{"compound": "Co–Ag pair (neutral atoms, isolated)", "system": "lowest electronic state found, relative to the separate atoms", "method": "scalar-relativistic LDA", "remark": "not checked against measurements", "interatomic potential at 0.3 Å [eV]": 8062.5, "interatomic potential at 0.35 Å [eV]": 5415.8, "interatomic potential at 0.4 Å [eV]": 3759.9, "interatomic potential at 0.45 Å [eV]": 2698.7, "interatomic potential at 0.5 Å [eV]": 1979.3, "interatomic potential at 0.6 Å [eV]": 1038.9}
{"compound": "H–Te pair (neutral atoms, isolated)", "system": "lowest electronic state found, relative to the separate atoms", "method": "scalar-relativistic r2SCAN", "remark": "not checked against measurements", "interatomic potential at 0.6 Å [eV]": 73.25, "interatomic potential at 0.7 Å [eV]": 44.83, "interatomic potential at 0.8 Å [eV]": 27.26, "interatomic potential at 0.9 Å [eV]": 15.93, "interatomic potential at 1 Å [eV]": 8.578, "interatomic potential at 1.1 Å [eV]": 3.835}
{"compound": "Ru–Re pair (neutral atoms, isolated)", "system": "lowest electronic state found, relative to the separate atoms", "method": "scalar-relativistic MP2", "remark": "not checked against measurements; lacks spin-orbit coupling, which matters here", "interatomic potential at 1.2 Å [eV]": 80.32, "interatomic potential at 1.3 Å [eV]": 45.66, "interatomic potential at 1.4 Å [eV]": 24.25, "interatomic potential at 2 Å [eV]": -0.669}
{"compound": "Li–Cl pair (neutral atoms, isolated)", "system": "lowest electronic state found, relative to the separate atoms", "method": "scalar-relativistic Hartree-Fock", "remark": "not checked against measurements", "interatomic potential at 0.6 Å [eV]": 99.29, "interatomic potential at 0.7 Å [eV]": 63.40, "interatomic potential at 0.8 Å [eV]": 43.60, "interatomic potential at 0.9 Å [eV]": 30.98, "interatomic potential at 1 Å [eV]": 21.31, "interatomic potential at 1.1 Å [eV]": 13.70}
{"compound": "N–Ar pair (neutral atoms, isolated)", "system": "lowest electronic state found, relative to the separate atoms", "method": "scalar-relativistic r2SCAN", "remark": "not checked against measurements", "interatomic potential at 0.35 Å [eV]": 860.3, "interatomic potential at 0.4 Å [eV]": 619.8, "interatomic potential at 0.45 Å [eV]": 463.4, "interatomic potential at 0.5 Å [eV]": 357.1, "interatomic potential at 0.6 Å [eV]": 219.7, "interatomic potential at 0.7 Å [eV]": 129.6}
{"compound": "P–Te pair (neutral atoms, isolated)", "system": "lowest electronic state found, relative to the separate atoms", "method": "scalar-relativistic MP2", "remark": "not checked against measurements", "interatomic potential at 1.6 Å [eV]": 9.055, "interatomic potential at 1.8 Å [eV]": 1.033, "interatomic potential at 2 Å [eV]": -1.986, "interatomic potential at 2.2 Å [eV]": -2.964}
{"compound": "Cd–Ir pair (neutral atoms, isolated)", "system": "lowest electronic state found, relative to the separate atoms", "method": "scalar-relativistic CCSD(T)", "remark": "not checked against measurements; lacks spin-orbit coupling, which matters here", "interatomic potential at 1.1 Å [eV]": 182.9, "interatomic potential at 1.2 Å [eV]": 119.0, "interatomic potential at 1.3 Å [eV]": 77.51, "interatomic potential at 1.4 Å [eV]": 50.47, "interatomic potential at 1.5 Å [eV]": 32.96, "interatomic potential at 1.6 Å [eV]": 21.69}
{"compound": "O–Cd pair (neutral atoms, isolated)", "system": "lowest electronic state found, relative to the separate atoms", "method": "scalar-relativistic r2SCAN", "remark": "not checked against measurements", "interatomic potential at 0.2 Å [eV]": 7259.6, "interatomic potential at 0.25 Å [eV]": 4495.0, "interatomic potential at 0.3 Å [eV]": 2934.4, "interatomic potential at 0.35 Å [eV]": 2016.6, "interatomic potential at 0.4 Å [eV]": 1445.8, "interatomic potential at 0.45 Å [eV]": 1059.7}
{"compound": "La–Hg pair (neutral atoms, isolated)", "system": "lowest electronic state found, relative to the separate atoms", "method": "scalar-relativistic ωB97M-V", "remark": "not checked against measurements", "interatomic potential at 2.6 Å [eV]": 0.508, "interatomic potential at 2.8 Å [eV]": 0.088, "interatomic potential at 3 Å [eV]": -0.051}
{"compound": "Cs–Au pair (neutral atoms, isolated)", "system": "lowest electronic state found, relative to the separate atoms", "method": "scalar-relativistic PBE0", "remark": "not checked against measurements", "interatomic potential at 0.4 Å [eV]": 9102.2, "interatomic potential at 0.45 Å [eV]": 6371.9, "interatomic potential at 0.5 Å [eV]": 4618.1, "interatomic potential at 0.6 Å [eV]": 2581.3, "interatomic potential at 0.7 Å [eV]": 1495.3, "interatomic potential at 0.8 Å [eV]": 905.8}
{"compound": "an isolated pair of neutral Tc and In atoms", "system": "lowest electronic state found, relative to the separate atoms", "method": "scalar-relativistic ωB97M-V", "remark": "not checked against measurements", "interatomic potential at 2.4 Å [eV]": -0.840}
{"compound": "Ca–Tc pair (neutral atoms, isolated)", "system": "lowest electronic state found, relative to the separate atoms", "method": "scalar-relativistic CCSD(T)", "remark": "not checked against measurements", "interatomic potential at 1.3 Å [eV]": 29.83, "interatomic potential at 1.4 Å [eV]": 18.54, "interatomic potential at 1.5 Å [eV]": 11.33, "interatomic potential at 1.6 Å [eV]": 6.878, "interatomic potential at 2.2 Å [eV]": 0.307}
{"compound": "Fe–Ge pair (neutral atoms, isolated)", "system": "lowest electronic state found, relative to the separate atoms", "method": "scalar-relativistic MP2", "remark": "not checked against measurements; far from CCSD(T), as second order isn't enough", "interatomic potential at 1.4 Å [eV]": 11.78}
{"compound": "Ne–Ta pair (neutral atoms, isolated)", "system": "lowest electronic state found, relative to the separate atoms", "method": "scalar-relativistic PBE0", "remark": "not checked against measurements", "interatomic potential at 0.6 Å [eV]": 577.3, "interatomic potential at 0.7 Å [eV]": 325.7}
{"compound": "Xe–Cs pair (neutral atoms, isolated)", "system": "lowest electronic state found, relative to the separate atoms", "method": "scalar-relativistic PBE0", "remark": "not checked against measurements", "interatomic potential at 1.4 Å [eV]": 95.11, "interatomic potential at 1.5 Å [eV]": 70.68, "interatomic potential at 1.6 Å [eV]": 53.37, "interatomic potential at 1.8 Å [eV]": 29.99, "interatomic potential at 2 Å [eV]": 16.74, "interatomic potential at 2.2 Å [eV]": 9.388}
{"compound": "B–Fe pair (neutral atoms, isolated)", "system": "lowest electronic state found, relative to the separate atoms", "method": "scalar-relativistic PBE0", "remark": "not checked against measurements", "interatomic potential at 0.1 Å [eV]": 9348.7, "interatomic potential at 0.125 Å [eV]": 6532.8, "interatomic potential at 0.15 Å [eV]": 4779.1, "interatomic potential at 0.2 Å [eV]": 2757.1, "interatomic potential at 0.25 Å [eV]": 1698.5, "interatomic potential at 0.3 Å [eV]": 1105.9}
{"compound": "Hf–Au pair (neutral atoms, isolated)", "system": "lowest electronic state found, relative to the separate atoms", "method": "scalar-relativistic ωB97M-V", "remark": "not checked against measurements; lacks spin-orbit coupling, which matters here", "interatomic potential at 1.8 Å [eV]": 5.932, "interatomic potential at 2 Å [eV]": 0.635, "interatomic potential at 2.2 Å [eV]": -1.604}
{"compound": "Co–Ta pair (neutral atoms, isolated)", "system": "lowest electronic state found, relative to the separate atoms", "method": "scalar-relativistic CCSD(T)", "remark": "not checked against measurements", "interatomic potential at 0.3 Å [eV]": 10745.2, "interatomic potential at 0.35 Å [eV]": 7104.4, "interatomic potential at 0.4 Å [eV]": 4786.1, "interatomic potential at 0.8 Å [eV]": 378.5, "interatomic potential at 0.9 Å [eV]": 214.6}
{"compound": "an isolated pair of neutral B and Kr atoms", "system": "lowest electronic state found, relative to the separate atoms", "method": "scalar-relativistic CCSD(T)", "remark": "not checked against measurements", "interatomic potential at 0.9 Å [eV]": 68.99, "interatomic potential at 1 Å [eV]": 45.10, "interatomic potential at 1.1 Å [eV]": 29.45, "interatomic potential at 1.2 Å [eV]": 19.34, "interatomic potential at 1.3 Å [eV]": 12.85, "interatomic potential at 1.4 Å [eV]": 8.693}
{"compound": "an isolated pair of neutral Y and Sn atoms", "system": "lowest electronic state found, relative to the separate atoms", "method": "scalar-relativistic CCSD(T)", "remark": "not checked against measurements", "interatomic potential at 0.4 Å [eV]": 5427.7, "interatomic potential at 0.45 Å [eV]": 3852.6, "interatomic potential at 0.5 Å [eV]": 2832.6, "interatomic potential at 0.6 Å [eV]": 1639.5, "interatomic potential at 0.7 Å [eV]": 982.3, "interatomic potential at 0.8 Å [eV]": 588.5}
{"compound": "Cl–Ar pair (neutral atoms, isolated)", "system": "lowest electronic state found, relative to the separate atoms", "method": "scalar-relativistic CCSD(T)", "remark": "not checked against measurements; less sure, as one determinant describes the pair poorly", "interatomic potential at 0.25 Å [eV]": 3931.1}
{"compound": "an isolated pair of neutral Ar and Ga atoms", "system": "lowest electronic state found, relative to the separate atoms", "method": "scalar-relativistic PBE0", "remark": "not checked against measurements", "interatomic potential at 0.5 Å [eV]": 1084.2, "interatomic potential at 0.6 Å [eV]": 585.6, "interatomic potential at 0.7 Å [eV]": 335.9, "interatomic potential at 0.8 Å [eV]": 207.6, "interatomic potential at 0.9 Å [eV]": 135.6, "interatomic potential at 1 Å [eV]": 91.12}
{"compound": "Ti–Sr pair (neutral atoms, isolated)", "system": "lowest electronic state found, relative to the separate atoms", "method": "scalar-relativistic PBE0", "remark": "not checked against measurements", "interatomic potential at 2 Å [eV]": 2.346, "interatomic potential at 2.2 Å [eV]": 1.059, "interatomic potential at 2.4 Å [eV]": 0.424, "interatomic potential at 2.6 Å [eV]": 0.131}
{"compound": "Li–Te pair (neutral atoms, isolated)", "system": "lowest electronic state found, relative to the separate atoms", "method": "scalar-relativistic PBE0", "remark": "not checked against measurements", "interatomic potential at 0.35 Å [eV]": 911.3, "interatomic potential at 0.4 Å [eV]": 654.3, "interatomic potential at 0.45 Å [eV]": 486.8, "interatomic potential at 0.5 Å [eV]": 371.7, "interatomic potential at 0.6 Å [eV]": 224.2, "interatomic potential at 0.7 Å [eV]": 136.9}